DFT results

Within PET-OMat-S (machine-learned potential), marcasite iron ditelluride(010) (Pnnm, orthorhombic) (film 15.4 angstroms in thickness) is found to have a surface energy of 0.67 J/m². Within PBE, the (11$\bar{2}$0) facet of gray antimony (Sb) (film 6.6 angstroms in thickness) is found to have a surface energy of 0.40 J/m².